Rh(Me-amd)(CO)2 adsorbed on Rh(111) precovered with 10.2 Si per nm², 1.57 nm² cell, Me-amd: N,N'-dimethylacetamidinate by rev-vdW-DF2 (remark: the surface itself rearranges) -> intra-adsorbate C–O bond length 1.15 angstrom